Simulation summary

Calculations on LaYZn₂Ge₂ in P6₃/mmc with r2SCAN yield a N_5d(E_F) of La in states/(eV·La atom) of 0.42, a N_4f(E_F) of La in states/(eV·La atom) of 0.036, a N_4d(E_F) of Y in states/(eV·Y atom) of 0.29, a N_3d(E_F) of Zn in states/(eV·Zn atom) of 0.008, a N_4s(E_F) of Ge in states/(eV·Ge atom) of 0.003 and a N_4p(E_F) of Ge in states/(eV·Ge atom) of 0.080.
Calculations on VFe6Si in P4/mmm with r2SCAN yield a N_3d(E_F) of V in states/(eV·V atom) of 0.35, a N_3d(E_F) of Fe in states/(eV·Fe atom) of 0.75 and a N_3p(E_F) of Si in states/(eV·Si atom) of 0.19.